{"formula": "tetragonal MgHgSi2P4", "sg": "I-4", "xc": "Boltzmann equation in r2SCAN", "share of the lattice thermal conductivity that is tunnelling between modes at 300 K by the Boltzmann equation in r2SCAN [%]": 1.66, "ratio of the best direction's lattice thermal conductivity to the worst's at 300 K by the Boltzmann equation in r2SCAN": 1.02, "lattice thermal conductivity in its worst direction at 300 K by the Boltzmann equation in r2SCAN [W/(m K)]": 7.10, "mean width of the phonons, as a share of their frequency, at 300 K by the Boltzmann equation in r2SCAN [%]": 1.19, "mean lattice thermal conductivity at 300 K by the Boltzmann equation in r2SCAN [W/(m K)]": 7.22}
{"formula": "trigonal Ge2Te3", "sg": "P-31m", "xc": "Boltzmann equation in r2SCAN+rVV10", "remark": "without scattering by electrons", "ratio of the lattice thermal conductivity in r2SCAN with dispersion forces at 300 K in the best direction to that in the worst": 2.52, "lattice thermal conductivity in its worst direction at 300 K by the Boltzmann equation in r2SCAN [W/(m K)]": 0.95}